Crystal, Case, Functional, Remark, Tantalum 4f7/2 electron binding energy below the Fermi level after calibration against a single experimental peak [eV]
"θ-TaN(0001), with a full layer of NH in the places of the next N", surface Ta atom (bonded to 6 N; 1.2 Å below the surface's top heavy atom; one of 12 alike), RPBE ΔSCF on r2SCAN+rVV10 geometries, "its lab check passed, but had no case like this; an idealized termination; the slab is probably too thin, so it may be 0.4 eV off; its calibration, in a metal, may not carry over", 22.18